Calculated properties

crystal  case  functional  remark  result
(0001) face of beta-Si3N4 bearing 6.0 NH2 and 6.0 NH species per square nanometre  C atom (in a molecule with no bond to the surface; bonded to H, C and 2 Co) of intact adsorbed dicobalt hexacarbonyl tert-butylacetylene, θ = 0.67 nm⁻²  r²SCAN on r²SCAN+rVV10 geometries  less sure, as electrons probably drifted into a level that the hole pulls down  Bader charge of C (with the core hole, counting its charge) -1.25 e; adsorbate's gain of Bader electrons with the core hole (which overstates the charge transfer) 0.07
single Mg atom adsorbed at an A-type, square-microfaceted step of Zn(0001)  -  transition-state theory on PBEsol with r²SCAN+rVV10's prefactor  the same calculation in r2SCAN+rVV10 missed its lab check on barriers; only a scale, as the barrier is under 3 kT  rate per path of hopping along the step's foot (100 °C) 2.1e+11 s⁻¹; rate per path of hopping along the step's foot (250 °C) 4.6e+11 s⁻¹; rate per path of hopping along the step's foot (400 °C) 7.1e+11 s⁻¹